DFT results

Crystal & System & Functional & Remark & E$_{vac}$ − E$_{CBM}$ [eV] \\
\hline
GeTiO$_3$ & nanosheet & PBE & - & 3.90 \\
PtSSe & nanosheet & PBEsol & doubtful & 4.83 \\
SnSe & nanosheet, lattice fixed to that of GeSe & PBE & - & 3.31 \\
GaTe & nanosheet, strained -0.75% along both in-plane axes & PBE & - & 3.84 \\